| formula | symmetry | functional | remark | enthalpy of mixing ΔH_mix from the Cm end members Ta3Si3C5 and Ta3Al3C5 [meV atom⁻¹] |
|---|---|---|---|---|
| Ta3Al2SiC5 | P1 | revTPSS | doubtful: it includes the strain energy of another functional's geometry | 58.15 |